Lu₃Cu₃Ga₈ (Immm) by DFT (r2SCAN) -> average Lu Bader charge 1.56 e, average Cu Bader charge -0.34 e, average Ga Bader charge -0.46 e
Pt(NO3)2 (P21/c) by r²SCAN+rVV10 -> average Pt Bader charge 1.09 e, average N Bader charge 0.89 e, average O Bader charge -0.48 e
BaGa₂Sn₂ (I4/mmm) by DFT (r2SCAN) -> average Ba Bader charge 1.27 e, average Ga Bader charge -0.24 e, average Sn Bader charge -0.39 e
Ag₂Au₂Zn₇ (Imm2) by DFT (r2SCAN) -> average Ag Bader charge -0.21 e, average Au Bader charge -0.91 e, average Zn Bader charge 0.32 e
FeGa2S4 (I-42m) by DFT (r2SCAN) -> average Fe Bader charge 1.08 e, average Ga Bader charge 1.31 e, average S Bader charge -0.92 e
YSc₆Mg (P6̄m2) by DFT (r2SCAN) -> average Mg Bader charge 0.36 e
Cu₆ZnAl₂ (C2/c) by DFT (r2SCAN) -> average Cu Bader charge -0.57 e, average Zn Bader charge 0.20 e, average Al Bader charge 1.60 e
ZrPd₅Zn (P4/mmm) by DFT (r2SCAN) -> average Zr Bader charge 1.83 e, average Pd Bader charge -0.45 e, average Zn Bader charge 0.43 e
Sr₃Co₂Ga₃ (C2/m) by DFT (r2SCAN) -> average Sr Bader charge 1.30 e, average Co Bader charge -0.60 e, average Ga Bader charge -0.90 e
C14H16N2S2 (P21/c) by r²SCAN+rVV10 -> average C Bader charge 0.07 e, average H Bader charge 0.06 e, average N Bader charge -1.26 e, average S Bader charge 0.26 e
LaNi₄Zn₂ (I4/mmm) by DFT (r2SCAN) -> average La Bader charge 1.34 e, average Ni Bader charge -0.37 e, average Zn Bader charge 0.06 e
double perovskite Ca₂NiOsO₆ by r²SCAN+U -> average Ca Bader charge 1.61 e, average Ni Bader charge 1.36 e, average Os Bader charge 2.51 e, average O Bader charge -1.18 e
C₇H₁₄BrNO (P1̄) by r²SCAN+rVV10 -> average C Bader charge 0.23 e, average H Bader charge 0.10 e, average O Bader charge -1.12 e, average N Bader charge -1.07 e, average Br Bader charge -0.75 e
Ag₄Zn₈Al (Pmm2) by DFT (r2SCAN) -> average Ag Bader charge -0.35 e, average Zn Bader charge 0.08 e, average Al Bader charge 0.79 e
Fe₂NiRh₉ (P4/mmm) by DFT (r2SCAN) -> average Fe Bader charge 0.78 e, average Ni Bader charge 0.29 e, average Rh Bader charge -0.21 e
Ca2Cu4AlSi3 (P-4m2) by DFT (r2SCAN) -> average Ca Bader charge 1.38 e, average Cu Bader charge -0.72 e, average Al Bader charge 1.48 e, average Si Bader charge -0.45 e
Zr₄NbNi₅Sn₅ (R3m) by DFT (r2SCAN) -> average Zr Bader charge 1.55 e, average Nb Bader charge 1.13 e, average Ni Bader charge -1.10 e, average Sn Bader charge -0.37 e
KAg₂YCl₆ (R3) by r²SCAN+rVV10 -> average K Bader charge 0.86 e, average Ag Bader charge 0.62 e, average Y Bader charge 2.19 e, average Cl Bader charge -0.72 e
Ti6Mn5Ga (Immm) by DFT (r2SCAN) -> average Ti Bader charge 1.07 e, average Mn Bader charge -1.04 e, average Ga Bader charge -1.22 e
Zr₆PtSn (Pm3̄) by DFT (r2SCAN) -> average Zr Bader charge 0.72 e, average Pt Bader charge -2.62 e, average Sn Bader charge -1.69 e
Pb₂HgNpO₈ (Cmmm) by DFT (r2SCAN) -> average Pb Bader charge 2.17 e, average Hg Bader charge 1.19 e, average Np Bader charge 2.85 e, average O Bader charge -1.05 e
Sc4GaC2As (P-6m2) by DFT (r2SCAN) -> average Sc Bader charge 1.67 e, average Ga Bader charge -1.12 e, average C Bader charge -2.19 e, average As Bader charge -1.18 e
Y₄AuS₃ (Cmmm) by DFT (r2SCAN) -> average Y Bader charge 1.77 e, average Au Bader charge -2.12 e, average S Bader charge -1.65 e
Sc₆CoNi₅ (Cmmm) by DFT (r2SCAN) -> average Sc Bader charge 1.48 e, average Co Bader charge -1.37 e, average Ni Bader charge -1.50 e
CaFeAuP (P4/nmm) by DFT (r2SCAN) -> average Ca Bader charge 1.44 e, average Fe Bader charge 0.43 e, average Au Bader charge -0.55 e, average P Bader charge -1.32 e
La₆Co₃Ga (P2₁/m) by DFT (r2SCAN) -> average La Bader charge 0.99 e, average Co Bader charge -1.48 e, average Ga Bader charge -1.50 e
KNa2H3 (P-3m1) by DFT (r2SCAN) -> average K Bader charge 0.76 e, average Na Bader charge 0.84 e, average H Bader charge -0.81 e
Gd₂W₃O₁₂ (Pbcn) by DFT (r2SCAN) -> average Gd Bader charge 2.31 e, average W Bader charge 2.99 e, average O Bader charge -1.13 e
K₅AgO₂Se (P4/mmm) by r²SCAN+rVV10 -> average K Bader charge 0.79 e, average Ag Bader charge 0.17 e, average O Bader charge -1.29 e, average Se Bader charge -1.53 e
Rb₂YbNb₂O₇ (I4/mmm) by DFT (r2SCAN) -> average Rb Bader charge 0.85 e, average Yb Bader charge 1.86 e, average Nb Bader charge 2.80 e, average O Bader charge -1.31 e
Ba₂Ca₃Rh₂ (C2/m) by DFT (r2SCAN) -> average Ba Bader charge 0.79 e, average Ca Bader charge 1.02 e, average Rh Bader charge -2.28 e
Ca3PdAu8 (R3m) by DFT (r2SCAN) -> average Ca Bader charge 1.45 e, average Pd Bader charge -0.30 e, average Au Bader charge -0.50 e